First-principles data

rutile TiO2 with 2 Ga for Ti and 2 interstitial Li in 8 formula units, lowest arrangement found, stress-free, space group C2 | HSE06 on r2SCAN+rVV10 geometries (remark: not checked against measurements; functionals give different forms of the rutile cell) | computed bandgap: 4.27 eV
polar orthorhombic (Pca21) HfO2 with La on 12.5% of the cation sites and compensating vacancies on 3.12% of the O sites, stress-free, one quasi-random Hf28La4O62 cell | r2SCAN+rVV10 (remark: not checked against measurements) | computed bandgap (counting any defect levels): 4.49 eV
wurtzite GaN co-doped with Ca (8.33% of cation sites) and Ti (8.33% of cation sites), (0001) film, equibiaxial strain -2%, one SQS realization, cell contents Ga40Ca4Ti4N48 | r2SCAN+rVV10 (remark: the same calculation in HSE06 missed its lab check) | computed bandgap (counting any defect levels): 2.01 eV
rhombohedral BiAlO3 (R3c) | HSE06 on r2SCAN+rVV10 geometries | computed bandgap: 4.03 eV